DFT results

H_O (one H on an O site) in amorphous InGaZnO4, charge +1, with H bonded to Ga at 1.67 Å, In at 2.23 Å, and 2.58 Å from the nearest O by DFT-r2SCAN (remark: a learned potential made the glass; this method's wavenumbers just missed their lab check) -> frequency of the highest harmonic H mode 1438 cm-1, Bader charge of H -0.48 e